{"compound": "Cu6TeSe2", "space_group": "#15", "method": "DFT (r2SCAN)", "electron effective mass [m_0]": 0.28}
{"compound": "CaYRh4", "space_group": "#216", "method": "DFT (r2SCAN)", "elastic tensor component C11 [GPa]": 216, "elastic tensor component C12 [GPa]": 121, "elastic tensor component C44 [GPa]": 73.8}
{"compound": "K2Li(NH2)3", "space_group": "P42/m", "method": "DFT (r2SCAN)", "electron effective mass in the ab plane [m_0]": 0.52, "electron m* (∥ c) [m_0]": 0.56}
{"compound": "FeNiRh2", "space_group": "#123", "method": "DFT (r2SCAN)", "calculated bandgap [eV]": 0.0}
{"compound": "NbPd12In3", "space_group": "#123", "method": "DFT (r2SCAN)", "CIELAB lightness L*": 84, "a* value": 0.00, "CIELAB b* (+ yellow, − blue)": 6, "C*_ab": 6}
{"compound": "TiRhAs", "space_group": "#62", "method": "DFT (r2SCAN)", "electronic DOS at the Fermi energy [per eV per atom]": 0.14}
{"compound": "AuBi", "space_group": "#63", "method": "DFT (r2SCAN)", "reflectance at 450 nm [%]": 63, "reflectance at 550 nm [%]": 67, "reflectance at 633 nm [%]": 69, "reflectance at 650 nm [%]": 70}
{"compound": "Sr2GaSnN", "space_group": "P21/m", "method": "r2SCAN+rVV10", "ε_2 at 0.5 eV excluding the intraband (Drude) term": 0.01, "ε_2 at 0.75 eV excluding the intraband (Drude) term": 0.06, "ε_2 at 1 eV excluding the intraband (Drude) term": 1.7, "ε_2 at 1.25 eV excluding the intraband (Drude) term": 11, "ε_2 at 1.5 eV excluding the intraband (Drude) term": 14, "ε_2 at 2 eV excluding the intraband (Drude) term": 8.9}
{"compound": "Pt3Ga", "space_group": "#127", "method": "DFT (r2SCAN)", "ε_2 at 0.5 eV excluding the intraband (Drude) term": 48, "ε_2 at 0.75 eV excluding the intraband (Drude) term": 61, "ε_2 at 1 eV excluding the intraband (Drude) term": 33, "ε_2 at 1.25 eV excluding the intraband (Drude) term": 24, "ε_2 at 1.5 eV excluding the intraband (Drude) term": 28, "ε_2 at 2 eV excluding the intraband (Drude) term": 33}
{"compound": "LaY2Al3", "space_group": "#123", "method": "DFT (r2SCAN)", "ε_1 at 633 nm": -3.6, "Im(ε) at 633 nm": 30}
{"compound": "Mg3Ag5In", "space_group": "P63/mcm", "method": "DFT (r2SCAN)", "reflectance at 450 nm [%]": 75, "reflectance at 550 nm [%]": 75, "reflectance at 633 nm [%]": 75, "reflectance at 650 nm [%]": 76}
{"compound": "ScNi2Cu", "space_group": "#123", "method": "DFT (r2SCAN)", "CIELAB lightness L*": 84, "a* value": -1, "CIELAB b* (+ yellow, − blue)": 5, "C*_ab": 5}